LAK run on Ca6MgCd3Ga2 [I4mm] (remark: doubtful: it includes the strain energy of another functional's geometry) finished: formation energy = -0.33 eV atom⁻¹